TiSn3S2Se6 (space group P3m1) by HSE06+D3(BJ) → theoretical max. energy gap near E_F 0.741 eV, theoretical occupied-unoccupied gap 0.741 eV
Sc4In3N7 (space group Imm2), Al substituting for In (site 3 of 3), 1 in 6 by DD-r²SCANH → theoretical max. energy gap near E_F 2.287 eV, theoretical occupied-unoccupied gap 2.287 eV
tetragonal zircon bismuth vanadium tetraoxide (space group I41/amd), Ag incorporated on the vanadium sublattice, sublattice concentration 1/6 by PBEsol (remark: doubtful: the moment doesn't fit the electron count, so bands are partly filled on this k-mesh) → theoretical max. energy gap near E_F 1.451 eV, theoretical occupied-unoccupied gap 0.000 eV
K2NaInBr4 (space group P2/m), neutral vacancy on the K sublattice (site 2 of 2), 32-atom simulation cell by PBE0-1/3 (remark: doubtful: the run may have ended in a false, metastable or unconverged electronic or spin state) → theoretical max. energy gap near E_F 3.722 eV, theoretical occupied-unoccupied gap 0.000 eV
Ag2In2S3Se (space group C2) by HSE06 → theoretical max. energy gap near E_F 1.376 eV, theoretical occupied-unoccupied gap 1.376 eV
MgCdS2 (space group Pmmn) by HSE06 → theoretical max. energy gap near E_F 2.223 eV, theoretical occupied-unoccupied gap 2.223 eV
orthorhombic BaSi2 (space group Pnma) by HSEsol → theoretical max. energy gap near E_F 1.143 eV, theoretical occupied-unoccupied gap 1.143 eV; vs expt.: band gap = 1.3 eV
TeSe2 (space group C2), neutral O interstitial, 24-atom simulation cell by HSE06+D3(BJ) → theoretical max. energy gap near E_F 1.232 eV, theoretical occupied-unoccupied gap 1.232 eV
In4GaAl3P8 (space group Cm) by HISS → theoretical max. energy gap near E_F 2.345 eV, theoretical occupied-unoccupied gap 2.345 eV
Ba2HfTe4 (space group P21/m), vanadium incorporated on the Hf sublattice, sublattice concentration 1/4 by r²SCAN → theoretical max. energy gap near E_F 0.381 eV
CdAl4As4Se (space group R3m) by PBEsol → theoretical max. energy gap near E_F 1.447 eV, theoretical occupied-unoccupied gap 1.447 eV
MgH2OCl2 (space group Pnma) by HSE06 → theoretical max. energy gap near E_F 7.052 eV, theoretical occupied-unoccupied gap 7.052 eV
rock-salt lead monotelluride, Sn incorporated on the Pb sublattice, sublattice concentration 1/16 by AM05 → theoretical max. energy gap near E_F 0.624 eV, theoretical occupied-unoccupied gap 0.624 eV; vs expt.: undoped PbTe (Fm-3m): band gap = 0.3 eV (approximate)
Rb3K2AgSb2 (space group R-3m) by r²SCAN → theoretical max. energy gap near E_F 1.246 eV, theoretical occupied-unoccupied gap 1.246 eV
InGa5P6 (space group P-4m2) by GAM → theoretical max. energy gap near E_F 1.893 eV, theoretical occupied-unoccupied gap 1.893 eV
PtBr2I2 (space group C2/m), Ga incorporated on the Pt sublattice, sublattice concentration 1/5 by LDA → theoretical max. energy gap near E_F 0.437 eV, theoretical occupied-unoccupied gap 0.000 eV
Sb4Se3Te3, atomically thin sheet by LDA → theoretical max. energy gap near E_F 0.492 eV, theoretical occupied-unoccupied gap 0.492 eV
AcZn2VN4 (space group I-42m), neutral N vacancy, 32-atom cell by r²SCAN0 (remark: doubtful) → theoretical max. energy gap near E_F 2.070 eV
ZnN6 (space group P1) by PBEsol+U → theoretical max. energy gap near E_F 3.722 eV, theoretical occupied-unoccupied gap 3.722 eV
Rb2Ag2ZrSe2Te2 (space group C2), neutral Se self-interstitial, 36-atom simulation cell by HSE06 → theoretical max. energy gap near E_F 2.353 eV, theoretical occupied-unoccupied gap 2.353 eV
YSc6GaN8 (space group Pmm2), neutral vacancy on the Sc sublattice (site 2 of 6), 32-atom simulation cell by TASK → theoretical max. energy gap near E_F 1.226 eV, theoretical occupied-unoccupied gap 0.000 eV
In2Al2P3As (space group Cm), neutral Al vacancy (next to 1 As and 3 P), 32-atom cell by v2-sregTM → theoretical max. energy gap near E_F 0.897 eV, theoretical occupied-unoccupied gap 0.000 eV
CuBC4N4 (space group P-43m) by DD-r²SCANH → theoretical max. energy gap near E_F 6.298 eV, theoretical occupied-unoccupied gap 6.298 eV
FrLiMgTe2 (space group I-4m2), neutral vacancy on the Li sublattice, 25-atom simulation cell by DD-r²SCANH → theoretical max. energy gap near E_F 3.145 eV, theoretical occupied-unoccupied gap 0.528 eV, M_tot per cell 1 Bohr magnetons, max. atomic spin moment m_s 0.142 Bohr magnetons